HSE06 ΔSCF on r2SCAN geometries predicts that an In atom (with a share of the trapped electrons; neighbours O at 2.10, 2.13, 2.15 and 2.18 Å; nearest metal In at 2.93 Å; 1.54 Å from the defect) at an O vacancy with one H 3.7 Å away (charge -1; as H on metal; the missing O was bonded to 1 In and 2 Ga; the metals nearest to the vacant site are In at 1.5 Å, In at 2.0 Å, In at 2.4 Å, In at 3.3 Å and Ga at 3.3 Å) in indium gallium oxide (amorphous, 1 In per 1 Ga) (remark: not checked against measurements; a learned potential made the glass; it may ionize in a larger cell; metals trap two of the electrons, and in HSE06 such forms are almost never as stable as charge +1; without the cell's charged background, about 0.2 eV higher per unit of positive charge) has an EB(In 3d) − ⟨EB(In 3d, defect-free film)⟩ of -0.46 eV.